First-principles data

crystal, symmetry, system, theory, remark, result
SiH2Cl2 adsorbed on bare Co(0001), -, "coverage 1.19 per nm², reacted: split into SiCl2 (on Co) and 2 × H (on Co), 2 Si-H bonds opened", rev-vdW-DF2, -, shortest bond from adsorbate Si to surface Co 2.20 Å
wurtzite ZnO with 8.33% Na and 8.33% In on the cation sublattice, -, "no applied stress, one SQS realization with cell contents Zn₄₀Na₄In₄O₄₈", r2SCAN+rVV10, not checked against measurements, electromechanical coupling kt² 11.6 %
neutral Cl atom interacting with a neutral Cr atom in vacuum, -, "lowest-energy state found, zero impact parameter, as a function of c.m. collision energy", scalar-relativistic CCSD(T), not checked against measurements, distance of closest approach (at 1 eV) 1.635 Å; distance of closest approach (at 3 eV) 1.566 Å; distance of closest approach (at 10 eV) 1.412 Å; distance of closest approach (at 30 eV) 1.190 Å; distance of closest approach (at 100 eV) 0.914 Å; distance of closest approach (at 300 eV) 0.700 Å
H interstitial in 1:2:1 (In:Ga:Zn) amorphous In-Ga-Zn oxide, -, S7 (171-atom structural model), r2SCAN + transition-state theory, a learned potential made the glass; not checked against measurements, ratio of the proton's diffusivity to the deuteron's (at 100 °C) 2.9; ratio of the proton's diffusivity to the deuteron's (at 200 °C) 2.2; ratio of the proton's diffusivity to the deuteron's (at 300 °C) 1.9; ratio of the proton's diffusivity to the deuteron's (at 400 °C) 1.7
bare W(110), -, "inhibitor layer of isopropanol (bound by iPrOH → C3H7O* + ½ H2), 1.48 nm² cell, 0.7 molecules per nm²", r2SCAN+rVV10, -, work function 4.32 eV
amorphous In-Ga-Zn-O (In:Ga:Zn = 5:1:6), -, O atom (of those within 4 Å) whose 1s level changes most at an O vacancy (charge +2), r2SCAN with half a core hole, such values missed their lab check; a learned potential made the glass; some sites aren't minima in HSE06; some sites include a lasting rearrangement of the glass, "onset of the O K-edge absorption (where the cross-section reaches 0.25 Mb, with 1 eV broadening, calibrated to ZnO's measured peak, mean over 16 sites) 531.09 eV; onset of the O K-edge absorption (where the cross-section reaches 0.25 Mb, with 1 eV broadening, calibrated to ZnO's measured peak, lowest of 16 sites) 530.13 eV; onset of the O K-edge absorption (where the cross-section reaches 0.25 Mb, with 1 eV broadening, calibrated to ZnO's measured peak, highest of 16 sites) 532.08 eV; scatter (1σ) of the onset of the O K-edge absorption (over 16 sites) 0.50 eV; centroid of the O K-edge absorption (over 528 to 548 eV, with 1 eV broadening, calibrated to ZnO's measured peak, mean over 16 sites) 538.44 eV; centroid of the O K-edge absorption (over 528 to 548 eV, with 1 eV broadening, calibrated to ZnO's measured peak, lowest of 16 sites) 537.78 eV"
zinc-blende CdS, "F-43m, #216", germanium-on-cadmium substitution (Ge_Cd), HSE06, -, "distance from the Ge atom to its nearest neighbour, S (charge +2) 2.27 Å; displacement of the Ge atom from the lattice site (charge +2) 0.01 Å"
Al-doped rutile TiO₂ with 2 Al replacing Ti and 1 O vacancy per 16 formula units, -, "lowest arrangement found, (110) film at -1% biaxial strain, space group Fmm2", DD-PBE0 on r2SCAN+rVV10 geometries, not checked against measurements; the rutile cell can't hold a distortion that may lower it; for one orientation of the dopants, calculated band gap 3.36 eV